La3CuSiSe7 (P63, No. 173)
functional: N12
hole mass (harmonic mean over directions): 0.859 m_e

Mg2SnSiN4 (I-42m), at 4.5 GPa
functional: TPSS
hole mass (harmonic mean over directions): 1.350 m_e